Compound; Symmetry; Case; Method; Nearest-neighbor Nb-As distance (charge state +1) [Å]; off-center distance of the Nb dopant, charge state +1 [Å]; Nearest-neighbor Nb-As distance (charge state 0) [Å]; off-center distance of the Nb dopant, charge state 0 [Å]
Al2SbAs; P-4m2; Nb on Al's site, an ordered alloy; DD-RSH-CAM; 2.52; 0.21; 2.57; 0.13